First-principles data

Hf8C2N3 (C2/m); PET-OMat-S (machine-learned potential) (remark: without LO-TO splitting); top zone-centre optical mode: 666 1/cm